Calculated properties

Crystal & Symmetry & Method & Remark & Result & expt. \\
\hline
TaO2 & I41/a & r²SCAN+rVV10//rev-vdW-DF2 & not checked against measurements & formation energy per atom -2.9 eV per atom & - \\
Cu$_{4}$Al & P2$_{1}$3 & RPBE//rev-vdW-DF2 & - & formation energy per atom -0.1 eV per atom & - \\
V2P & Pnma & rev-vdW-DF2 & not checked against measurements & formation energy per atom (from solid V and black phosphorus) -0.8 eV per atom & - \\
γ′-Cu$_{3}$Al & - & optB88-vdW//rev-vdW-DF2 & - & formation energy per atom -0.2 eV per atom & Cu3Al (phase not stated): formation enthalpy = -16.8 kcal/mol (298 K) \\
Mo$_{8}$P$_{5}$ & Pm & RPBE//rev-vdW-DF2 & not checked against measurements & formation energy per atom (from solid Mo and black phosphorus) -0.5 eV per atom & - \\
Pd$_{2}$Al & Pnma & r²SCAN+rVV10//rev-vdW-DF2 & counts from a falsely ferromagnetic state of an element & formation energy per atom -0.8 eV per atom & - \\
α-platinum(IV) iodide & - & RPBE//rev-vdW-DF2 & not checked against measurements & formation energy per atom (from solid Pt and I₂ gas) -0.1 eV per atom & - \\
Rh$_{5}$Si$_{3}$ & Pbam & r²SCAN+rVV10//rev-vdW-DF2 & - & formation energy per atom -0.8 eV per atom & - \\
orthorhombic zirconium(IV) nitride & - & RPBE//rev-vdW-DF2 & not checked against measurements & formation energy per atom -1.4 eV per atom & - \\
alpha-alumina & R$\bar{3}$c & r²SCAN+rVV10//rev-vdW-DF2 & not checked against measurements & formation energy per atom -3.4 eV per atom & formation enthalpy = -1675 kJ/mol (α, 298 K) \\
tolbachite (CuCl2) & C2/m & r²SCAN+rVV10//rev-vdW-DF2 & not checked against measurements; open d shells are described poorly without a U & formation energy per atom -0.8 eV per atom & formation enthalpy = -220.1 kJ/mol (298 K) \\
hafnium carbide (HfC) & Fm$\bar{3}$m & PBEsol on rescaled r²SCAN geometries & - & formation energy per atom -1.0 eV per atom & formation enthalpy = -52.3 kcal/mol (298 K) \\
tantalum pentoxide (Ta$_{2}$O$_{5}$) & C2/m & rev-vdW-DF2 & not checked against measurements; has imaginary modes & formation energy per atom -3.0 eV per atom & Ta2O5 (phase not stated): formation enthalpy = -2100 kJ/mol, or -3.1 eV/atom (298 K) \\
dinickel silicide (Ni$_{2}$Si) & Pnma & r²SCAN+rVV10//rev-vdW-DF2 in VASP & - & formation energy per atom -0.5 eV per atom & formation enthalpy = -34.1 kcal/mol (orthorhombic, 298 K) \\
CoAl & Pm-3m & RPBE on rescaled r²SCAN geometries & run without spin, though r2SCAN would give the crystal moments & formation energy per atom -0.6 eV per atom & formation enthalpy = -110 kJ/mol \\
molybdenum pentafluoride (MoF$_{5}$) & C2/m & rev-vdW-DF2 & not checked against measurements; has imaginary modes; open d shells are described poorly without a U & formation energy per atom -2.5 eV per atom & formation enthalpy = -1385 kJ/mol \\